We ran HSE06 ΔSCF on r2SCAN geometries on C on Al's site next to La on Al's site in α-Al2O3 [R-3c] (charge -1, atom: C with 2 O at 1.36 to 1.38 Å and 1 La at 2.93 Å, part of the defect) (remark: such values missed their lab check) and found that its core-level C 1s binding-energy shift (relative to C on Al's site at charge +1) is -4.95 eV. When a C atom (in CO; bonded to O, and to C and Si of the surface) of reacted CO (turned into C2H3O (with CH3 from the slab, on Si)) on amorphous SiO2 (OSiMe3: 2.1 nm⁻², OH: 2.1 nm⁻²) (coverage 0.69 per nm²) is calculated with r2SCAN ΔSCF on r2SCAN+rVV10 geometries (remark: not checked against measurements; one small patch, and a learned potential made the glass; the surface is metastable, as it has a lower form; other products may be lower; less sure, as electrons probably drifted into a level that the hole pulls down), the core-level C 1s binding-energy shift (relative to C bonded to O in gaseous CO) is -4.75 eV and the final-state (screening) part of the C 1s shift (relative to C bonded to O in gaseous CO) is -3.42 eV. We ran r2SCAN ΔSCF on r2SCAN+rVV10 geometries on a C atom (in C4H10O2Sb; bonded to 2 H, O and C; one of 2 alike) of the adsorbed product of the step Si-H* + Sb(OEt)3 → Si-Sb(OEt)2* + EtOH on Si(100)-(2×1), with one H on each dimer atom (coverage 0.85 per nm²) (remark: not checked against measurements; the product may have lower forms; less sure, as electrons probably drifted into a level that the hole pulls down) and found that its core-level C 1s binding-energy shift (relative to C bonded to 2 H, O and C in gaseous Sb(OEt)3) is -1.26 eV and its final-state (screening) part of the C 1s shift (relative to C bonded to 2 H, O and C in gaseous Sb(OEt)3) is -1.45 eV. When C on O's site next to interstitial Li in monoclinic HfO2 [P21/c] (charge +1, on the O site with 4 Hf at 2.14 to 2.25 Å, atom: C with 1 O at 1.63 Å, 4 Hf at 2.13 to 2.33 Å and 1 Li at 2.26 Å, part of the defect) is calculated with r2SCAN ΔSCF (remark: such values missed their lab check), the core-level C 1s binding-energy shift (relative to interstitial C at charge +4) is -9.03 eV, the initial-state part of the C 1s shift (relative to interstitial C at charge +4) is -7.82 eV and the final-state (screening) part of the C 1s shift (relative to interstitial C at charge +4) is -1.21 eV. We ran PBEsol ΔSCF on r2SCAN+rVV10 geometries on a C atom (in C2H5Ga; bonded to 3 H and C) of the adsorbed product of the step O-H* + O-GaEt2* → (O)2GaEt* + C2H6 (earlier: GaEt3 binds at O-H and loses Et as C2H6) on InGaZnO4 (amorphous, 6.9 surface OH per nm²) (coverage 0.86 per nm²) (remark: not checked against measurements; one small patch, and a learned potential made the glass; the surface is metastable, as it has a lower form; the product may have lower forms) and found that its core-level C 1s binding-energy shift (relative to C bonded to 3 H and C in gaseous GaEt3) is -1.03 eV. When a C atom (in C6H18HfN3; bonded to 3 H and N; one of 6 alike) of the adsorbed product of the step O-H* + Hf(NMe2)4 → O-Hf(NMe2)3* + HNMe2 on hydroxylated wurtzite ZnO(0001), with 5.6 bridging OH per nm² (coverage 0.92 per nm²) is calculated with PBEsol ΔSCF on r2SCAN+rVV10 geometries (remark: not checked against measurements; the slab has an unscreened polarization field; the product may have lower forms), the core-level C 1s binding-energy shift (relative to C bonded to 3 H and N in gaseous Hf(NMe2)4, a mean over 8 such atoms) is -1.90 eV. When a C atom (in C4H9O; bonded to O and 3 C) of reacted tBuOH (split into C4H9O (on Zr) and H (on O)) on bare (-111) surface of monoclinic ZrO2 (coverage 0.75 per nm²) is calculated with HSE06 ΔSCF on r2SCAN+rVV10 geometries (remark: not checked against measurements; other products may be lower), the core-level C 1s binding-energy shift (relative to C bonded to O and 3 C in gaseous tBuOH) is -0.89 eV. When a C atom (bonded to 3 Si at 1.80 to 1.85 Å; 1.6 Å from the defect's centre; 0.9 Å into the 4H-SiC from the interface at the C face (000-1) of 4H-SiC) at interstitial H (charge -1; 0.5 Å into the amorphous SiO2 from the interface at the C face (000-1) of 4H-SiC) in a stack of nitrided SiO2 on the polar faces of 4H-SiC is calculated with PBEsol ΔSCF on HSE06 geometries (remark: atoms' shifts narrowly missed their lab check; one small model of the interface; its carriers may lie in a trap of the stack's own; the H stays a proton, with its electrons on the stack's own atoms), the core-level C 1s binding-energy shift (relative to the same atom without the defect) is -3.54 eV, the initial-state part of the C 1s shift (relative to the same atom without the defect) is -3.36 eV and the final-state (screening) part of the C 1s shift (relative to the same atom without the defect) is -0.18 eV. When a C atom (in C5H4N; bonded to H and 2 C; 3.7 Å above the adsorbate-free surface's top heavy atom) of reacted pyridine (split into C5H4N (on O and Pt) and H (on Pt)) on Pt(111) surface with a 1/4 ML (2×2) oxygen overlayer in fcc hollow sites (coverage 0.94 per nm²) is calculated with r2SCAN ΔSCF on r2SCAN+rVV10 geometries (remark: not checked against measurements; other products may be lower), the core-level C 1s binding-energy shift (relative to C bonded to H and 2 C in gaseous pyridine, 1.39 and 1.39 Å from its heavy neighbours, after adding the adsorbate-free surface's work function) is -0.83 eV, the initial-state part of the C 1s shift (relative to C bonded to H and 2 C in gaseous pyridine, 1.39 and 1.39 Å from its heavy neighbours, after adding the adsorbate-free surface's work function) is 1.19 eV and the final-state (screening) part of the C 1s shift (relative to C bonded to H and 2 C in gaseous pyridine, 1.39 and 1.39 Å from its heavy neighbours, after adding the adsorbate-free surface's work function) is -2.02 eV. When a C atom (in C12H33HfN4, which has no bond to the surface; bonded to 3 H and C; one of 4 alike) of reacted Hf(NEtMe)4 (turned into C12H33HfN4 (with H from the slab, with no bond to the surface)) on Ru(0001) surface with a monolayer of hydrogen adsorbed at fcc hollow sites (coverage 0.63 per nm²) is calculated with RPBE ΔSCF on r2SCAN+rVV10 geometries (remark: not checked against measurements; other products may be lower; the hole is probably overscreened in this small cell), the core-level C 1s binding-energy shift (relative to C bonded to 3 H and C in gaseous Hf(NEtMe)4, after adding the adsorbate-free surface's work function) is 0.28 eV. When a C atom (bonded to 3 H and C) of intact adsorbed acetic acid on bare anatase-phase TiO2 (101) substrate (coverage 0.86 per nm²) is calculated with PBEsol ΔSCF on r2SCAN+rVV10 geometries (remark: not checked against measurements), the core-level C 1s binding-energy shift (relative to C bonded to 3 H and C in gaseous AcOH) is -0.49 eV. We ran PBEsol ΔSCF on r2SCAN+rVV10 geometries on a C atom (in C5H7O2, which has no bond to the surface; bonded to O and 2 C; one of 2 alike) of reacted acetylacetone (enol) (split into C5H7O2 (with no bond to the surface) and H (on O)) on hydroxylated MgO(111) surface with 13.1 bridging OH groups per nm² (coverage 1.09 per nm²) (remark: not checked against measurements; other products may be lower; less sure, as electrons probably drifted into a level that the hole pulls down) and found that its core-level C 1s binding-energy shift (relative to C bonded to O and 2 C in gaseous Hacac, C-O 1.25 Å, C-C 1.43 to 1.50 Å) is -2.69 eV.